Relaxed structures from a DFT study of these cases:
- an O vacancy with added 2 F near the interface of amorphous ZrO2 on amorphous Al2O3
- an O vacancy near the interface of amorphous ZrO2 on amorphous Al2O3

They can include metastable forms and reference structures, such as a clean host or a free molecule. Learned potentials proposed many of the starting structures, and made any amorphous part.

A periodic cell (Al52F2O157Zr40, charge +2), relaxed in r2SCAN:
251
Lattice="11 0 0 0 11 0 0 0 23.5601" pbc="T T T"
Al 3.338 7.082 0.048
O 0.749 4.454 0.109
Zr 0.071 6.5 0.117
Zr 1.168 9.409 0.338
Zr 4.651 2.214 0.401
O 9.65 3.072 0.482
O 3.763 5.353 0.537
O 7.155 7.256 0.465
O 2.373 0.097 0.554
Zr 8.166 1.799 0.774
Zr 4.557 9.949 1.012
O 10.171 8.201 1.079
Zr 8.137 8.856 1.116
O 1.739 7.514 1.263
O 4.45 7.707 1.381
O 7.514 4.954 1.469
O 8.657 10.943 1.458
O 0.871 1.845 1.624
O 6.38 9.771 1.738
Zr 5.428 5.699 1.82
O 4.425 1.025 1.98
O 5.072 3.625 1.978
Zr 0.071 3.706 2.128
O 10.345 5.782 2.086
O 0.847 9.747 2.361
O 7.076 1.68 2.587
Zr 2.112 0.505 2.717
O 3.446 9.813 2.726
Zr 10.86 7.86 3.036
O 1.674 4.14 3.107
Zr 8.378 5.292 3.249
Zr 3.158 7.833 3.157
O 8.59 8.971 3.183
O 6.793 6.667 3.313
Zr 7.543 10.837 3.342
O 4.107 6.068 3.385
O 9.543 3.505 3.518
Zr 5.21 2.346 3.575
O 1.548 6.86 3.766
O 3.298 1.536 4.065
O 7.059 4.012 4.247
O 9.452 6.857 4.314
O 1.007 0.72 4.455
O 6.263 9.668 4.471
O 9.039 0.568 4.568
Zr 2.639 4.995 4.607
O 4.425 3.841 4.657
Zr 7.491 7.933 4.86
O 0.201 8.807 4.853
O 6.521 1.524 5.122
Zr 8.403 2.549 5.101
O 3.556 8.363 5.254
Zr 10.64 10.603 5.494
O 1.902 3.398 5.785
Zr 2.44 1.426 5.929
O 7.34 6.141 5.921
Zr 5.771 4.76 5.965
O 8.964 8.98 5.961
O 1.345 5.937 6.145
O 4.307 0.606 6.22
O 3.994 5.854 6.245
Zr 10.494 7.224 6.229
Zr 4.928 9.683 6.152
O 10.118 2.449 6.305
O 9.87 5.244 6.337
O 6.543 8.534 6.685
O 7.458 3.461 6.754
O 1.397 10.9 6.787
Zr 0.411 4.077 7.007
Zr 2.87 7.365 6.968
O 4.764 3.25 7.173
Zr 5.977 1.592 7.324
O 0.958 8.154 7.417
O 8.002 0.919 7.475
O 10.047 10.572 7.539
Zr 7.946 9.805 7.622
Zr 8.252 5.281 7.746
O 3.637 9.171 7.766
O 9.284 7.234 7.926
O 5.913 10.585 7.924
O 1.026 2.405 8.112
O 6.184 5.286 8.088
Zr 9.79 1.712 8.296
O 9.773 3.892 8.513
Zr 0.78 9.894 8.538
F 1.1 5.479 8.624
O 3.682 1.108 8.799
O 3.947 7.143 8.86
Zr 4.938 4.042 9.045
O 6.11 2.383 9.277
O 8.41 9.42 9.53
Zr 4.25 10.259 9.494
O 3.834 5.868 9.553
O 10.988 0.639 9.654
Zr 2.066 1.809 9.838
O 2.989 3.706 9.808
O 8.39 5.647 9.772
O 2.155 10.429 9.94
Zr 9.427 7.474 10.026
O 8.989 2.14 10.128
O 5.786 8.613 10.121
O 0.097 8.683 10.067
Zr 1.879 5.362 10.51
O 5.767 0.047 10.66
O 0.66 3.716 10.692
Zr 9.479 4.074 10.686
O 2.23 7.32 10.75
Zr 4.478 7.449 10.986
O 5.443 4.032 11.139
O 10.617 6.088 11.143
Zr 7.225 9.722 11.217
Zr 5.616 1.926 11.331
O 3.693 9.229 11.438
O 3.665 1.613 11.465
Zr 10.079 0.886 11.567
O 8.387 7.944 11.651
Zr 1.539 9.03 11.676
O 1.211 1.473 11.831
O 8.061 0.475 11.986
O 8.105 4.409 12.178
O 6.069 6.625 12.166
Al 6.408 4.888 12.288
O 10.844 10.102 12.338
O 10.087 2.781 12.368
Al 0.801 3.199 12.428
F 3.181 5.771 12.394
Al 2.701 1.271 12.949
Al 10.731 6.317 12.946
Al 7.462 7.391 13.128
O 6.315 2.098 13.179
O 0.695 4.841 13.206
O 1.08 7.481 13.183
O 6.858 9.15 13.157
O 2.045 10.467 13.369
Al 7.979 1.377 13.636
O 2.188 2.946 13.558
O 9.035 6.319 13.669
O 4.135 0.669 13.928
O 9.734 0.764 13.873
Al 2.634 6.646 13.936
O 6.552 4.763 14.049
O 3.502 8.21 14.106
Al 0.25 10.691 14.081
Al 8.318 4.573 14.15
Al 3.486 10.017 14.42
O 8.56 2.854 14.54
O 4.301 5.948 14.7
O 7.017 0.418 14.817
Al 5.495 1.417 14.772
Al 1.508 4.058 14.881
O 6.731 7.384 14.908
Al 6.826 9.659 14.864
O 0.814 1.206 15.053
Al 10.166 2.141 15.097
Al 4.862 7.597 15.207
Al 5.358 4.72 15.322
O 1.893 5.794 15.326
O 5.12 9.502 15.416
O 10.774 9.649 15.411
O 10.793 3.842 15.468
O 5.141 2.99 15.556
O 8.214 9.155 15.835
O 8.374 5.242 15.972
O 2.881 10.646 15.963
Al 8.188 7.298 16.091
Al 2.136 1.264 16.235
O 2.327 3.135 16.199
O 9.976 7.062 16.361
O 9.617 1.214 16.509
Al 9.293 10.411 16.538
Al 10.194 5.174 16.608
Al 0.035 8.447 16.681
O 5.153 0.844 16.769
O 4.356 7.457 16.898
O 5.841 4.938 17.087
Al 2.164 6.2 17.057
Al 4.33 10.278 17.068
Al 5.436 2.482 17.262
O 1.608 7.895 17.339
O 7.181 2.823 17.549
Al 7.618 4.633 17.511
O 0.642 5.471 17.583
Al 8.479 1.654 17.746
O 7.374 7.199 17.701
O 10.306 9.667 17.819
O 7.992 10.973 17.818
O 2.49 1.479 17.939
Al 2.515 3.326 17.973
Al 5.65 7.708 18.034
O 9.504 4.301 18.067
O 3.169 5.162 18.091
O 5.605 9.475 18.167
O 3.052 10.042 18.399
O 4.38 3.128 18.578
Al 4.889 5.014 18.637
Al 2.172 8.637 18.853
Al 7.003 10.161 18.974
O 1.14 3.503 19.131
O 9.11 2.025 19.321
Al 0.123 5.015 19.251
O 7.597 5.1 19.261
O 5.344 6.622 19.38
Al 10.69 10.338 19.406
Al 2.676 0.453 19.458
Al 8.021 6.906 19.473
O 0.852 0.585 19.739
O 9.756 6.79 19.662
Al 8.786 3.801 19.759
O 7.671 8.757 19.782
O 0.702 8.955 19.81
O 1.131 6.193 20.178
O 3.058 7.883 20.155
O 6.697 0.399 20.268
Al 0.984 2.259 20.372
O 5.325 4.422 20.415
O 2.739 1.958 20.465
Al 3.964 3.179 20.554
Al 0.031 7.525 20.581
O 9.433 10.736 20.551
Al 8.259 1.255 20.716
O 10.234 4.196 20.717
O 3.751 10.594 20.773
Al 2.702 6.272 20.989
O 7.821 3.018 21.056
Al 5.714 6.052 21.163
O 2.981 4.487 21.329
O 7.314 6.868 21.261
Al 5.279 0.25 21.435
Al 3.977 8.837 21.375
Al 7.264 8.613 21.505
O 5.054 2.197 21.576
O 5.677 9.318 21.718
Al 6.356 3.435 21.828
O 4.331 6.919 21.932
O 0.44 2.362 22.074
O 0.096 8.046 22.29
Al 9.551 10.59 22.301
O 8.485 0.972 22.479
Al 10.359 3.812 22.518
O 6.317 5.033 22.602
O 8.442 9.262 22.645
O 1.974 6.313 22.651
O 9.446 5.481 22.899
O 3.143 8.882 23.038
O 0.095 10.912 23.047
Al 2.505 4.495 23.094
O 5.145 0.329 23.212
Al 1.286 1.468 23.447
O 2.765 2.721 23.421
Al 7.751 5.734 23.374
O 6.589 2.668 23.478

A periodic cell (Al52F2O157Zr40, charge +1, net moment 1 μB), relaxed in r2SCAN:
251
Lattice="11 0 0 0 11 0 0 0 23.5601" pbc="T T T"
Al 3.34 7.077 0.049
O 0.749 4.449 0.104
Zr 0.073 6.496 0.118
Zr 1.165 9.408 0.328
Zr 4.649 2.209 0.408
O 2.368 0.099 0.534
O 9.645 3.072 0.478
O 3.765 5.346 0.53
O 7.165 7.251 0.456
Zr 8.16 1.798 0.765
Zr 4.56 9.945 1.004
O 10.165 8.191 1.073
Zr 8.137 8.852 1.116
O 1.728 7.514 1.26
O 4.457 7.698 1.375
O 8.664 10.947 1.444
O 7.516 4.944 1.48
O 0.865 1.847 1.613
O 6.384 9.773 1.719
Zr 5.428 5.686 1.822
O 4.428 1.011 1.975
O 5.067 3.615 1.981
Zr 0.065 3.709 2.137
O 10.359 5.776 2.08
O 0.828 9.758 2.337
O 7.064 1.679 2.556
Zr 2.101 0.503 2.7
O 3.428 9.807 2.695
Zr 10.878 7.855 3.024
O 1.664 4.133 3.12
Zr 3.185 7.825 3.166
O 8.591 8.98 3.174
Zr 8.365 5.291 3.275
O 6.789 6.677 3.293
Zr 7.558 10.854 3.336
O 4.114 6.043 3.374
O 9.539 3.507 3.522
Zr 5.211 2.338 3.588
O 1.57 6.862 3.765
O 3.284 1.539 4.039
O 7.049 4.007 4.249
O 9.46 6.86 4.291
O 1.001 0.718 4.434
O 6.27 9.68 4.434
O 9.052 0.573 4.558
Zr 2.643 4.985 4.623
O 4.418 3.824 4.668
Zr 7.494 7.941 4.845
O 0.202 8.806 4.827
O 6.54 1.512 5.096
Zr 8.408 2.552 5.121
O 3.601 8.391 5.195
Zr 10.643 10.596 5.488
O 1.912 3.392 5.813
Zr 2.436 1.422 5.909
O 7.372 6.14 5.881
Zr 5.763 4.772 5.977
O 8.969 8.974 5.956
O 1.339 5.929 6.137
Zr 4.95 9.722 6.106
O 4.319 0.647 6.186
O 3.994 5.881 6.208
Zr 10.481 7.224 6.22
O 10.121 2.468 6.306
O 9.879 5.24 6.328
O 6.542 8.541 6.652
O 7.484 3.469 6.763
O 1.379 10.914 6.769
Zr 2.851 7.399 6.929
Zr 0.421 4.094 7.035
O 4.818 3.293 7.186
Zr 5.965 1.614 7.356
O 0.926 8.178 7.37
O 7.996 0.925 7.463
O 10.037 10.582 7.521
O 3.553 9.302 7.646
Zr 7.947 9.814 7.618
Zr 8.265 5.288 7.743
O 9.29 7.228 7.931
O 5.915 10.576 7.892
O 0.967 2.378 8.128
O 6.204 5.335 8.05
Zr 9.794 1.72 8.297
O 9.813 3.931 8.53
Zr 0.766 9.891 8.535
F 1.124 5.534 8.626
O 3.698 1.061 8.774
O 3.732 7.452 8.768
Zr 5.003 4.104 9.114
O 6.112 2.368 9.284
O 3.007 3.644 9.476
O 8.447 9.445 9.523
Zr 4.24 10.217 9.464
O 10.958 0.602 9.651
Zr 2.098 1.807 9.807
O 8.38 5.642 9.775
O 2.142 10.435 9.913
Zr 9.442 7.461 10.045
O 9.011 2.174 10.114
O 4.13 5.692 10.125
O 0.152 8.63 10.059
O 5.831 8.615 10.062
Zr 2.124 5.352 10.414
O 5.763 0.026 10.625
Zr 9.536 4.123 10.703
O 0.812 3.812 10.76
O 2.308 7.276 10.925
Zr 4.537 7.469 10.97
O 5.596 3.933 11.175
O 10.53 6.103 11.213
Zr 7.238 9.732 11.194
Zr 5.655 1.882 11.348
O 3.699 9.297 11.39
Zr 10.091 0.889 11.547
O 3.672 1.697 11.456
O 8.37 7.961 11.641
Zr 1.572 9.023 11.682
O 1.22 1.488 11.81
O 8.049 0.501 11.971
O 8.175 4.47 12.219
O 6.083 6.624 12.19
O 10.104 2.776 12.31
Al 6.458 4.894 12.303
O 10.85 10.101 12.327
Al 0.804 3.24 12.452
F 2.921 5.527 12.552
Al 2.7 1.299 12.928
Al 10.694 6.321 12.997
Al 7.461 7.415 13.132
O 6.851 9.168 13.146
O 6.334 2.087 13.209
O 1.037 7.481 13.24
O 0.486 4.783 13.377
O 2.042 10.478 13.366
Al 7.992 1.373 13.643
O 2.156 2.948 13.588
O 8.987 6.4 13.736
O 4.139 0.674 13.906
O 9.74 0.768 13.868
Al 2.585 6.631 13.94
O 6.564 4.751 14.065
O 3.487 8.201 14.075
Al 0.247 10.686 14.071
Al 8.335 4.586 14.162
Al 3.483 10.021 14.403
O 8.592 2.861 14.529
O 4.296 5.944 14.689
O 7.028 0.407 14.833
Al 5.504 1.412 14.762
Al 1.457 4.056 14.916
O 6.704 7.405 14.912
Al 6.817 9.644 14.862
O 0.804 1.191 15.074
Al 10.171 2.128 15.124
Al 4.842 7.589 15.188
Al 5.345 4.711 15.311
O 1.887 5.784 15.356
O 5.102 9.501 15.404
O 10.766 9.645 15.407
O 5.136 2.979 15.556
O 10.795 3.781 15.613
O 8.212 9.141 15.829
O 8.38 5.233 15.987
O 2.885 10.652 15.953
Al 8.194 7.279 16.061
Al 2.138 1.268 16.234
O 2.34 3.134 16.207
O 9.978 7.053 16.377
O 9.596 1.193 16.512
Al 9.283 10.396 16.532
Al 10.198 5.169 16.647
Al 0.033 8.442 16.674
O 5.153 0.837 16.783
O 4.337 7.449 16.886
O 5.827 4.931 17.085
Al 2.167 6.202 17.071
Al 4.323 10.273 17.058
Al 5.429 2.479 17.26
O 1.606 7.9 17.339
O 7.177 2.824 17.549
Al 7.604 4.64 17.516
O 0.644 5.487 17.617
Al 8.461 1.639 17.745
O 7.372 7.182 17.686
O 10.3 9.66 17.816
O 7.977 10.959 17.817
O 2.484 1.475 17.943
Al 2.507 3.324 17.978
Al 5.644 7.691 18.01
O 9.502 4.323 18.107
O 3.163 5.159 18.113
O 5.595 9.457 18.153
O 3.047 10.039 18.394
O 4.376 3.122 18.583
Al 4.885 5.007 18.641
Al 2.165 8.637 18.852
Al 6.983 10.15 18.966
O 1.131 3.497 19.138
O 9.1 2.021 19.314
Al 0.11 5.008 19.267
O 7.574 5.097 19.266
O 5.339 6.62 19.37
Al 10.681 10.332 19.401
Al 2.671 0.448 19.454
Al 8.01 6.907 19.465
O 0.845 0.577 19.737
O 9.742 6.795 19.675
Al 8.773 3.799 19.762
O 7.663 8.756 19.773
O 0.695 8.951 19.81
O 1.115 6.185 20.2
O 3.048 7.876 20.153
O 6.684 0.392 20.259
Al 0.977 2.249 20.373
O 5.312 4.422 20.421
O 2.732 1.949 20.467
O 9.425 10.732 20.546
Al 3.955 3.174 20.553
Al 0.022 7.525 20.586
Al 8.247 1.248 20.706
O 10.219 4.187 20.727
O 3.744 10.585 20.767
O 7.801 3.007 21.043
Al 2.695 6.265 20.989
Al 5.715 6.051 21.159
O 7.306 6.871 21.247
O 2.97 4.48 21.327
Al 5.27 0.248 21.43
Al 3.974 8.828 21.371
Al 7.261 8.611 21.499
O 5.048 2.191 21.567
O 5.673 9.314 21.711
Al 6.345 3.434 21.825
O 4.329 6.913 21.925
O 0.437 2.359 22.072
O 0.099 8.048 22.291
Al 9.543 10.59 22.298
O 8.475 0.972 22.468
Al 10.359 3.81 22.523
O 6.327 5.033 22.597
O 8.437 9.261 22.639
O 1.977 6.31 22.654
O 9.445 5.478 22.9
O 3.144 8.874 23.033
O 0.088 10.91 23.036
Al 2.504 4.49 23.094
O 5.142 0.328 23.203
Al 1.283 1.467 23.441
O 2.766 2.719 23.418
Al 7.756 5.72 23.392
O 6.581 2.668 23.469

A periodic cell (Al52F2O157Zr40, charge +2), relaxed in HSE06:
251
Lattice="11 0 0 0 11 0 0 0 23.5601" pbc="T T T"
O 0.754 4.454 0.133
Zr 0.08 6.496 0.13
Al 3.351 7.08 0.058
Zr 1.173 9.403 0.343
Zr 4.656 2.19 0.4
O 7.214 7.28 0.443
O 9.65 3.065 0.497
O 3.779 5.352 0.549
O 2.36 0.096 0.567
Zr 8.165 1.799 0.774
Zr 4.574 9.945 1.031
O 10.184 8.196 1.085
Zr 8.16 8.868 1.101
O 1.74 7.518 1.269
O 4.457 7.692 1.404
O 7.487 4.974 1.484
O 8.657 10.954 1.456
O 0.881 1.857 1.643
O 6.397 9.768 1.726
Zr 5.404 5.672 1.86
O 4.452 1.005 1.976
O 5.064 3.605 1.989
Zr 0.074 3.716 2.144
O 10.348 5.785 2.092
O 0.848 9.745 2.351
O 7.084 1.671 2.596
Zr 2.102 0.485 2.705
O 3.438 9.8 2.715
Zr 10.863 7.863 3.041
O 1.635 4.152 3.17
Zr 8.377 5.304 3.248
Zr 3.158 7.826 3.161
O 8.593 8.971 3.172
O 6.792 6.661 3.339
Zr 7.567 10.83 3.331
O 4.084 6.051 3.393
O 9.537 3.52 3.514
Zr 5.212 2.334 3.578
O 1.548 6.89 3.776
O 3.297 1.523 4.04
O 7.083 4.031 4.257
O 9.453 6.863 4.317
O 1.017 0.685 4.447
O 6.297 9.685 4.474
O 9.037 0.571 4.577
Zr 2.659 4.977 4.641
O 4.444 3.832 4.664
O 0.182 8.815 4.846
Zr 7.509 7.939 4.865
O 6.521 1.559 5.133
Zr 8.406 2.561 5.099
O 3.589 8.37 5.246
Zr 10.636 10.6 5.5
O 1.928 3.373 5.828
Zr 2.442 1.403 5.886
O 7.348 6.156 5.939
Zr 5.797 4.759 5.972
O 8.975 8.976 5.976
O 4.305 0.613 6.217
O 1.375 5.928 6.151
O 4.015 5.861 6.237
Zr 10.519 7.223 6.23
Zr 4.948 9.697 6.151
O 10.12 2.462 6.306
O 9.899 5.255 6.341
O 7.481 3.477 6.743
O 6.562 8.562 6.672
O 1.375 10.925 6.793
Zr 2.897 7.378 6.947
Zr 0.41 4.066 7.012
O 4.801 3.261 7.175
Zr 5.995 1.604 7.318
O 0.988 8.17 7.392
O 8.005 0.935 7.486
O 10.039 10.583 7.534
Zr 7.948 9.83 7.612
Zr 8.277 5.29 7.737
O 3.68 9.159 7.747
O 9.333 7.214 7.928
O 5.918 10.603 7.907
O 6.21 5.273 8.085
O 0.979 2.428 8.162
Zr 9.809 1.72 8.301
O 9.771 3.898 8.508
Zr 0.76 9.895 8.54
F 1.097 5.473 8.624
O 3.663 1.094 8.829
O 3.941 7.12 8.863
Zr 4.955 4.049 9.039
O 6.088 2.377 9.274
O 8.383 9.393 9.504
Zr 4.246 10.254 9.487
O 3.858 5.879 9.557
O 10.983 0.62 9.653
Zr 2.07 1.818 9.844
O 2.997 3.706 9.774
O 8.41 5.65 9.758
O 2.149 10.398 9.917
Zr 9.426 7.468 10.023
O 9.022 2.15 10.121
O 5.763 8.626 10.118
O 0.097 8.673 10.056
Zr 1.9 5.361 10.482
O 5.75 0.046 10.668
O 0.682 3.748 10.717
Zr 9.492 4.082 10.682
O 2.242 7.306 10.758
Zr 4.472 7.459 10.98
O 5.454 4.029 11.124
O 10.608 6.091 11.147
Zr 7.218 9.719 11.204
Zr 5.58 1.926 11.318
O 3.677 9.224 11.422
O 3.641 1.636 11.474
Zr 10.089 0.889 11.562
O 8.373 7.949 11.631
Zr 1.538 9.023 11.666
O 1.203 1.482 11.82
O 8.086 0.447 11.963
O 6.06 6.626 12.147
O 8.113 4.423 12.159
O 10.081 2.782 12.341
Al 6.416 4.891 12.268
O 10.86 10.106 12.328
Al 0.787 3.209 12.44
F 3.144 5.742 12.403
Al 10.725 6.314 12.946
Al 2.681 1.275 12.956
O 6.316 2.075 13.143
Al 7.456 7.392 13.113
O 6.855 9.148 13.137
O 0.65 4.83 13.249
O 1.077 7.475 13.173
O 2.042 10.468 13.365
Al 7.979 1.369 13.61
O 2.158 2.941 13.571
O 9.023 6.327 13.663
O 4.12 0.677 13.926
O 9.741 0.771 13.853
Al 2.625 6.642 13.94
O 6.551 4.768 14.029
Al 8.316 4.576 14.135
O 3.489 8.21 14.111
Al 0.247 10.687 14.078
Al 3.48 10.021 14.421
O 8.559 2.853 14.51
O 4.301 5.954 14.695
O 7.014 0.41 14.79
Al 5.494 1.41 14.76
Al 6.823 9.649 14.847
Al 1.481 4.053 14.895
O 6.728 7.397 14.897
O 0.802 1.196 15.064
Al 10.154 2.135 15.094
Al 4.855 7.603 15.204
Al 5.361 4.725 15.307
O 1.89 5.788 15.334
O 5.116 9.509 15.402
O 10.763 9.647 15.409
O 5.149 2.993 15.531
O 10.777 3.827 15.496
O 8.206 9.156 15.833
O 8.367 5.241 15.969
O 2.881 10.649 15.964
Al 8.184 7.298 16.084
Al 2.131 1.264 16.236
O 2.317 3.131 16.205
O 9.968 7.063 16.364
O 9.587 1.21 16.495
Al 9.284 10.409 16.538
Al 10.178 5.169 16.619
Al 0.026 8.449 16.684
O 5.148 0.856 16.752
O 4.371 7.466 16.894
O 5.832 4.928 17.078
Al 2.138 6.19 17.064
Al 4.332 10.284 17.062
Al 5.429 2.498 17.241
O 1.598 7.889 17.349
O 7.173 2.826 17.541
Al 7.609 4.636 17.512
O 0.621 5.468 17.597
Al 8.463 1.654 17.741
O 7.375 7.191 17.699
O 10.31 9.68 17.816
O 7.988 10.972 17.822
O 2.483 1.475 17.941
Al 2.51 3.321 17.979
Al 5.656 7.711 18.031
O 9.486 4.303 18.072
O 3.156 5.161 18.087
O 5.608 9.48 18.161
O 3.053 10.037 18.399
O 4.375 3.134 18.567
Al 4.876 5.015 18.627
Al 2.168 8.635 18.86
Al 7.001 10.161 18.977
O 1.139 3.503 19.143
O 9.092 2.026 19.314
Al 0.115 5.013 19.269
O 7.587 5.1 19.262
O 5.333 6.62 19.371
Al 10.691 10.342 19.407
Al 2.676 0.45 19.456
Al 8.023 6.903 19.473
O 9.757 6.777 19.681
O 0.857 0.584 19.751
Al 8.775 3.799 19.759
O 7.678 8.76 19.775
O 0.69 8.95 19.81
O 1.13 6.185 20.198
O 3.042 7.885 20.175
O 6.694 0.393 20.277
Al 0.995 2.259 20.383
O 5.312 4.423 20.412
O 2.748 1.958 20.457
Al 3.964 3.185 20.561
Al 0.035 7.52 20.592
O 9.438 10.75 20.552
Al 8.253 1.256 20.713
O 10.225 4.179 20.727
O 3.748 10.588 20.774
O 7.808 3.01 21.05
Al 2.702 6.269 21.008
Al 5.718 6.051 21.152
O 7.308 6.878 21.242
O 2.98 4.484 21.346
Al 5.274 0.238 21.436
Al 3.977 8.834 21.384
Al 7.27 8.617 21.499
O 5.048 2.201 21.591
O 5.679 9.315 21.707
Al 6.355 3.433 21.834
O 4.332 6.914 21.933
O 0.456 2.366 22.089
O 0.113 8.028 22.305
Al 9.557 10.609 22.299
O 8.495 0.99 22.481
Al 10.363 3.809 22.534
O 6.343 5.036 22.586
O 8.447 9.282 22.636
O 1.982 6.304 22.674
O 9.457 5.474 22.92
Al 2.513 4.492 23.109
O 3.158 8.881 23.059
O 0.1 10.902 23.055
O 5.122 0.313 23.209
O 2.779 2.721 23.443
Al 7.758 5.732 23.389
Al 1.287 1.475 23.467
O 6.584 2.659 23.487
